According to DFT (PBEsol), YSc2In2N5 (yttrium scandium indium nitride) [R3m] (ε_biax = +1% in the (0001) plane) has a strain normal to the (0001) plane of -0.567 %. At the r2SCAN meta-GGA level, TaSi4C5 [P3m1] (+1.5% biaxial strain in the (0001) plane) shows a strain normal to the (0001) plane of -0.534 %. According to r2SCAN meta-GGA, C40 HfSn2 (ε_biax = +1.2% in the (0001) plane) has a strain normal to the (0001) plane of -0.377 %. According to DFT (PBEsol), Ga5AlAs6 (gallium aluminum arsenide) [P3m1] (ε_biax = +1.2% in the (0001) plane) has a strain normal to the (0001) plane of -0.548 %. At the PBE+D3(BJ) level, NbWO4 (niobium tungsten oxide) [P-6m2] (ε_biax = +1% in the (0001) plane) shows a strain normal to the (0001) plane of -0.436 %. At the DFT (PBE) level, YGaAl2O6 [R32] (+3% biaxial strain in the (0001) plane) shows a strain normal to the (0001) plane of -2.049 %. According to PBE+D3(BJ), WMoSe4 (tungsten molybdenum selenide) [P-6m2] (ε_biax = +1.5% in the (0001) plane) has a strain normal to the (0001) plane of -0.576 %. At the DFT (PBEsol) level, GaAlBi2 intermetallic [P3m1] (ε_biax = +2% in the (0001) plane) shows a strain normal to the (0001) plane of -0.986 %. According to PBE+D3(BJ), LiYPCl [R3m] (ε_biax = +2.25% in the (0001) plane) has a strain normal to the (0001) plane of -1.506 %. According to DFT (PBEsol), SnSi4 (tin silicide) [R3m] (ε_biax = -0.75% in the (0001) plane) has a strain normal to the (0001) plane of 0.389 %. According to DFT (PBEsol), IrAl5 intermetallic [R-3c] (ε_biax = +0.8% in the (0001) plane) has a strain normal to the (0001) plane of -0.889 %. At the DFT (PBE) level, AuCu9Ga2 intermetallic [P3m1] (ε_biax = -1.6% in the (0001) plane) shows a strain normal to the (0001) plane of 1.567 %. At the PBE+D3(BJ) level, Mo2SSeTe2 [P3m1] (ε_biax = +0.75% in the (0001) plane) shows a strain normal to the (0001) plane of -0.306 %. According to DFT (PBEsol), Co4NiSi10 (cobalt nickel silicide) [R-3m] (ε_biax = +3% in the (0001) plane) has a strain normal to the (0001) plane of -1.957 %. At the DFT (PBEsol) level, In2AlGaO6 (indium aluminum gallium oxide) [R3] (ε_biax = +0.8% in the (0001) plane) shows a strain normal to the (0001) plane of -0.691 %. According to DFT (PBEsol), TiCrC2 (titanium chromium carbide) [R-3m] (ε_biax = +1% in the (0001) plane) has a strain normal to the (0001) plane of -0.624 %. According to r2SCAN meta-GGA, Al2PAs [P3m1] (ε_biax = +1.5% in the (0001) plane) has a strain normal to the (0001) plane of -0.721 %. According to rev-vdW-DF2, Ge2Ga2Te5 [P-3m1] (ε_biax = +1.6% in the (0001) plane) has a strain normal to the (0001) plane of -1.981 %. At the DFT (PBEsol) level, anti-CdCl2-type dicesium oxide [R-3m] (ε_biax = -2.4% in the (0001) plane) shows a strain normal to the (0001) plane of 2.472 %. According to PBE+D3(BJ), In2SeS [P-3m1] (ε_biax = +0.5% in the (0001) plane) has a strain normal to the (0001) plane of -0.347 %. At the DFT (PBEsol) level, Li2ClBr [P3m1] (+2% biaxial strain in the (0001) plane) shows a strain normal to the (0001) plane of -2.339 %. At the r2SCAN meta-GGA level, BaPt5 intermetallic [P6/mmm] (ε_biax = -1.5% in the (0001) plane) shows a strain normal to the (0001) plane of 1.239 %. According to DFT (PBE), alpha-quartz silicon(IV) oxide (ε_biax = +3% in the (0001) plane) (remark: doubtful) has a strain normal to the (0001) plane of -0.644 %. At the rev-vdW-DF2 level, ScGe2SbTe5 [P3m1] (ε_biax = -1.2% in the (0001) plane) shows a strain normal to the (0001) plane of 0.977 %. According to r2SCAN meta-GGA, LiNbO3-type manganese metatitanate (ε_biax = +1.5% in the (0001) plane) has a strain normal to the (0001) plane of -1.295 %. At the DFT (PBE) level, Ni6BSi2 [P-62m] (+0.5% biaxial strain in the (0001) plane) shows a strain normal to the (0001) plane of -0.829 %. At the DFT (PBEsol) level, HfZrC2 (hafnium zirconium carbide) [R-3m] (ε_biax = -1% in the (0001) plane) shows a strain normal to the (0001) plane of 0.582 %. At the PBE+D3(BJ) level, Hf2ZrSSe5 [P3m1] (ε_biax = +0.5% in the (0001) plane) shows a strain normal to the (0001) plane of -0.205 %. According to DFT (PBEsol), w-indium mononitride (ε_biax = -2.25% in the (0001) plane) has a strain normal to the (0001) plane of 1.760 %. At the DFT (PBE) level, SnSi7 (tin silicide) [R3m] (ε_biax = +2% in the (0001) plane) shows a strain normal to the (0001) plane of -0.764 %. According to DFT (PBEsol), PdNi [R-3m] (-0.75% biaxial strain in the (0001) plane) has a strain normal to the (0001) plane of 0.570 %. According to r2SCAN meta-GGA, Zn3S2Se [P3m1] (+1.5% biaxial strain in the (0001) plane) has a strain normal to the (0001) plane of -0.889 %.